r2SCAN predicts that Zn2VN3 (space group Cmc21) has a square root of the per-axis mean-square displacement (MSD) of Zn at 298 K of 0.080 Å, a square root of the per-axis mean-square displacement (MSD) of V at 298 K of 0.060 Å and a square root of the per-axis mean-square displacement (MSD) of N at 298 K of 0.074 Å.
r2SCAN predicts that CaCrTeO6 (space group P-31c) has a square root of the per-axis mean-square displacement (MSD) of Ca at 298 K of 0.085 Å, a square root of the per-axis mean-square displacement (MSD) of Cr at 298 K of 0.069 Å, a square root of the per-axis mean-square displacement (MSD) of Te at 298 K of 0.065 Å and a square root of the per-axis mean-square displacement (MSD) of O at 298 K of 0.084 Å.
r2SCAN gives Fe2Ni (space group Cmcm) a square root of the per-axis mean-square displacement (MSD) of Fe at 298 K of 0.069 Å and a square root of the per-axis mean-square displacement (MSD) of Ni at 298 K of 0.074 Å.
r2SCAN gives Zn2SnSiAs4 (space group I-42m) a square root of the per-axis mean-square displacement (MSD) of Zn at 298 K of 0.105 Å, a square root of the per-axis mean-square displacement (MSD) of Sn at 298 K of 0.092 Å, a square root of the per-axis mean-square displacement (MSD) of Si at 298 K of 0.086 Å and a square root of the per-axis mean-square displacement (MSD) of As at 298 K of 0.089 Å.
r2SCAN gives Rb2Hf3OF12 (space group R-3m) a square root of the per-axis mean-square displacement (MSD) of Rb at 298 K of 0.140 Å, a square root of the per-axis mean-square displacement (MSD) of Hf at 298 K of 0.068 Å, a square root of the per-axis mean-square displacement (MSD) of O at 298 K of 0.080 Å and a square root of the per-axis mean-square displacement (MSD) of F at 298 K of 0.104 Å.
r2SCAN predicts that Er2Cu(SO4)2(TeO3)2 (space group P-1) has a square root of the per-axis mean-square displacement (MSD) of Er at 298 K of 0.077 Å, a square root of the per-axis mean-square displacement (MSD) of Cu at 298 K of 0.083 Å, a square root of the per-axis mean-square displacement (MSD) of Te at 298 K of 0.078 Å, a square root of the per-axis mean-square displacement (MSD) of S at 298 K of 0.079 Å and a square root of the per-axis mean-square displacement (MSD) of O at 298 K of 0.103 Å.
r2SCAN gives LiNbO3-type LiOsO3 (space group R3c) a square root of the per-axis mean-square displacement (MSD) of Li at 298 K of 0.116 Å, a square root of the per-axis mean-square displacement (MSD) of Os at 298 K of 0.047 Å and a square root of the per-axis mean-square displacement (MSD) of O at 298 K of 0.072 Å.
r²SCAN+rVV10 predicts that AgGaTeSe (space group Cc) has a square root of the per-axis mean-square displacement (MSD) of Ag at 298 K of 0.181 Å, a square root of the per-axis mean-square displacement (MSD) of Ga at 298 K of 0.123 Å, a square root of the per-axis mean-square displacement (MSD) of Te at 298 K of 0.130 Å and a square root of the per-axis mean-square displacement (MSD) of Se at 298 K of 0.128 Å.
r2SCAN gives CrB-type VB (space group Cmcm) a square root of the per-axis mean-square displacement (MSD) of V at 298 K of 0.045 Å and a square root of the per-axis mean-square displacement (MSD) of B at 298 K of 0.057 Å.
r2SCAN gives ScSbO4 (space group Cmmm) a square root of the per-axis mean-square displacement (MSD) of Sc at 298 K of 0.062 Å, a square root of the per-axis mean-square displacement (MSD) of Sb at 298 K of 0.052 Å and a square root of the per-axis mean-square displacement (MSD) of O at 298 K of 0.073 Å.
r2SCAN gives CoPt7 (space group Fm-3m) a square root of the per-axis mean-square displacement (MSD) of Co at 298 K of 0.081 Å and a square root of the per-axis mean-square displacement (MSD) of Pt at 298 K of 0.068 Å.
r²SCAN+U predicts that olivine LiMnPO4 has a square root of the per-axis mean-square displacement (MSD) of Li at 298 K of 0.146 Å, a square root of the per-axis mean-square displacement (MSD) of Mn at 298 K of 0.082 Å, a square root of the per-axis mean-square displacement (MSD) of P at 298 K of 0.071 Å and a square root of the per-axis mean-square displacement (MSD) of O at 298 K of 0.091 Å.
r2SCAN predicts that orthorhombic CaGe2O5 has a square root of the per-axis mean-square displacement (MSD) of Ca at 298 K of 0.069 Å, a square root of the per-axis mean-square displacement (MSD) of Ge at 298 K of 0.055 Å and a square root of the per-axis mean-square displacement (MSD) of O at 298 K of 0.070 Å.
r2SCAN predicts that SrGaF5 (space group C2/c) has a square root of the per-axis mean-square displacement (MSD) of Sr at 298 K of 0.093 Å, a square root of the per-axis mean-square displacement (MSD) of Ga at 298 K of 0.086 Å and a square root of the per-axis mean-square displacement (MSD) of F at 298 K of 0.160 Å.
r²SCAN+rVV10 gives Sr2ZnBiSb (space group Cmc21) a square root of the per-axis mean-square displacement (MSD) of Sr at 298 K of 0.131 Å, a square root of the per-axis mean-square displacement (MSD) of Zn at 298 K of 0.130 Å, a square root of the per-axis mean-square displacement (MSD) of Bi at 298 K of 0.126 Å and a square root of the per-axis mean-square displacement (MSD) of Sb at 298 K of 0.102 Å.
r²SCAN+U predicts that double perovskite Mn2FeSbO6 has a square root of the per-axis mean-square displacement (MSD) of Mn at 298 K of 0.085 Å, a square root of the per-axis mean-square displacement (MSD) of Fe at 298 K of 0.066 Å, a square root of the per-axis mean-square displacement (MSD) of Sb at 298 K of 0.054 Å and a square root of the per-axis mean-square displacement (MSD) of O at 298 K of 0.084 Å.
r2SCAN gives GeO2 (space group I-42d) a square root of the per-axis mean-square displacement (MSD) of Ge at 298 K of 0.097 Å and a square root of the per-axis mean-square displacement (MSD) of O at 298 K of 0.123 Å.
r2SCAN gives CuAl2AsSe2 (space group I-4m2) a square root of the per-axis mean-square displacement (MSD) of Cu at 298 K of 0.130 Å, a square root of the per-axis mean-square displacement (MSD) of Al at 298 K of 0.093 Å, a square root of the per-axis mean-square displacement (MSD) of As at 298 K of 0.087 Å and a square root of the per-axis mean-square displacement (MSD) of Se at 298 K of 0.093 Å.
r2SCAN predicts that Ba2Y(CO3)2F3 (space group Pbcn) has a square root of the per-axis mean-square displacement (MSD) of Ba at 298 K of 0.090 Å, a square root of the per-axis mean-square displacement (MSD) of Y at 298 K of 0.079 Å, a square root of the per-axis mean-square displacement (MSD) of C at 298 K of 0.088 Å, a square root of the per-axis mean-square displacement (MSD) of O at 298 K of 0.109 Å and a square root of the per-axis mean-square displacement (MSD) of F at 298 K of 0.109 Å.
r²SCAN+rVV10 predicts that Ag2ScAlTe4 (space group I-4) has a square root of the per-axis mean-square displacement (MSD) of Ag at 298 K of 0.203 Å, a square root of the per-axis mean-square displacement (MSD) of Sc at 298 K of 0.145 Å, a square root of the per-axis mean-square displacement (MSD) of Al at 298 K of 0.140 Å and a square root of the per-axis mean-square displacement (MSD) of Te at 298 K of 0.153 Å.